Computed values

tetragonal BaCd$_{2}$Ge$_{2}$ (I4/mmm, No. 139) | WC | DOS within ~0.2 eV of E$_{F}$ 0.393 states/eV per atom
Ni5Au (P4/mmm) | r²SCAN | magnetic moment 0.60 μB/atom
orthorhombic CrPdFe$_{2}$Ni$_{2}$ (Imm2, No. 44) | AM05 (remark: not the ground state; doubtful: it includes the strain energy of another functional's geometry) | enthalpy of formation 0.23 eV atom⁻¹
rhombohedral Ti$_{2}$V$_{3}$Cu (R$\bar{3}$m, No. 166) | PBEsol (remark: without LO-TO splitting) | top zone-centre optical mode 359 cm^-1
2H-PbI$_{2}$ | HSEsol | computed smallest direct gap 2.830 eV [experiment: band gap 2.32 eV (hexagonal, 298 K)]
cubic ordered Ge$_{0.125}$Si$_{0.875}$ (P$\bar{4}$3m, No. 215), uniaxial ε_[111] = +2.4%, ε$_{⊥}$ = 0 | GLLB-SC | computed energy band gap 0.66 eV
tetragonal CaY$_{4}$ (I4/m, No. 87) | r²SCAN+SOC | DOS within ~0.2 eV of E$_{F}$ 1.852 states/eV per atom
tetragonal GeC (P4$_{2}$/mnm, No. 136) | GFN1-xTB (tight binding) | computed energy band gap 2.84 eV
NiSi2 (Fm-3m) | r²SCAN | bulk modulus K 160 GPa
tetragonal TaWV$_{2}$Ge$_{2}$ (P4mm, No. 99) | OFR2 | volume per atom 14.7 Å^3/atom
hexagonal MoP, uniaxial ε_[1$\bar{1}$00] = +2.4%, ε$_{⊥}$ = 0 | PBEsol | DOS within ~0.2 eV of E$_{F}$ 0.417 states/eV per atom | ⟨v$_{F}$⟩ 5.910 10⁵ m/s | strain-induced change in total energy 8.527 meV atom⁻¹ | axial stress under uniaxial loading (tensile positive) 8.167 GPa
orthorhombic Ga$_{4}$PAsSb$_{2}$ (Pmm2, No. 25) | HSE06 (remark: without LO-TO splitting) | top zone-centre optical mode 335 cm^-1
orthorhombic Co$_{2}$RhNi$_{3}$Mg$_{6}$ (Immm, No. 71) | r²SCAN+SOC | volume per atom 13.7 Å^3/atom
ZnAu2Al (P4/mmm) | PBEsol | enthalpy of formation -0.28 eV atom⁻¹
monoclinic Sc$_{3}$HF$_{2}$Br$_{3}$I$_{3}$ (Cm, No. 8) | r²SCAN+D3(BJ) (remark: doubtful) | directionally averaged hole effective mass (harmonic mean) 0.674 m₀
Ti3N4 (C2/m) | r²SCAN | conduction-band effective mass 0.64 m₀